DFT results

PBE0-D3(BJ)//ωB97X-D3(BJ) predicts that the gas-phase ion-pair formation e⁻ + HfCp2(NH2)2 → HfCp(NH2)2⁺ + Cp⁻ + e⁻ (remark: not checked against measurements) has a thermochemical threshold at 0 K of 7.62 eV.
ωB97M-V//ωB97X-D3(BJ) predicts that the gas-phase dissociative electron attachment e⁻ + InHMeCl → InHMe + Cl⁻ (remark: not checked against measurements) has a thermochemical threshold at 0 K of 0.71 eV.
B2GP-PLYP-D3(BJ)//ωB97X-D3(BJ) predicts that the gas-phase dissociative electron attachment e⁻ + AsH2(NHMe) → AsH2 + NHMe⁻ (remark: not checked against measurements) has a thermochemical threshold at 0 K of 2.14 eV.
r²SCAN-D4//ωB97X-D3(BJ) predicts that the gas-phase dissociative ionization e⁻ + IrO2Cl → IrOCl⁺ + O + 2 e⁻ (remark: not checked against measurements) has a thermochemical threshold at 0 K of 15.18 eV.
ωB97M-V//ωB97X-D3(BJ) gives gas-phase negative ion formation via e⁻ + MgI(NH2) → Mg(NH2)⁻ + I (remark: not checked against measurements) a thermochemical threshold at 0 K of 2.45 eV.
PBE0-D3(BJ)//ωB97X-D3(BJ) gives the gas-phase ion-pair formation e⁻ + SnF4(SMe2) → SnF4⁻ + Me2S⁺ + e⁻ (remark: not checked against measurements) a thermochemical threshold at 0 K of 6.97 eV.
r²SCAN-D4//ωB97X-D3(BJ) predicts that the gas-phase dissociative electron attachment e⁻ + TiCl3(SMe) → TiCl2(SMe) + Cl⁻ (remark: not checked against measurements) has a thermochemical threshold at 0 K of 0.75 eV.
PBE0-D3(BJ)//ωB97X-D3(BJ) predicts that the gas-phase dissociative electron attachment e⁻ + SiMe2Cl2 → SiMeCl2 + CH3⁻ (remark: not checked against measurements) has a thermochemical threshold at 0 K of 3.91 eV.
CCSD(T)//ωB97X-D3(BJ) predicts that ion-pair production in the gas phase (e + PHBr2 → PBr2⁺ + H⁻ + e) (remark: not checked against measurements) has a thermochemical threshold at 0 K of 10.75 eV.
r²SCAN-D4//ωB97X-D3(BJ) predicts that the gas-phase dissociative electron attachment e⁻ + AlCpCl2 → AlCpCl⁻ (rearranged) + Cl (remark: not checked against measurements) has a thermochemical threshold at 0 K of 3.20 eV.
ωB97M-V//ωB97X-D3(BJ) predicts that the gas-phase dissociative ionization e⁻ + Hacac → CH3C(OH)CHCO⁺ + CH3 + 2 e⁻ (parent molecule: acetylacetone (enol)) has a thermochemical threshold at 0 K of 9.97 eV.
CCSD(T)//ωB97X-D3(BJ) predicts that the gas-phase ion-pair formation e⁻ + IrF3(OH) → IrF3⁺ + OH⁻ + e⁻ (remark: not checked against measurements; includes a large, rough spin-orbit shift; a ground state's spin is unsure) has a thermochemical threshold at 0 K of 12.27 eV.
ωB97M-V//ωB97X-D3(BJ) gives the gas-phase dissociative ionization e⁻ + SnCl2(NEt2) → SnCl2⁺ + NEt2 + 2 e⁻ (remark: not checked against measurements) a thermochemical threshold at 0 K of 10.99 eV.
CCSD(T)//ωB97X-D3(BJ) predicts that the gas-phase ion-pair formation e⁻ + OsI3 → OsI2⁺ + I⁻ + e⁻ (remark: not checked against measurements) has a thermochemical threshold at 0 K of 7.65 eV.
ωB97M-V//ωB97X-D3(BJ) gives the gas-phase dissociative electron attachment e⁻ + MoFCl3 → MoFCl2 + Cl⁻ (remark: not checked against measurements) a thermochemical threshold at 0 K of -0.30 eV.
B2GP-PLYP-D3(BJ)//ωB97X-D3(BJ) predicts that dissociative ionization of gas-phase CFClBrI by electron impact to give CClBrI⁺ + F + 2e⁻ (remark: this method's mean absolute error is over its lab check's limit) has a thermochemical threshold at 0 K of 11.94 eV.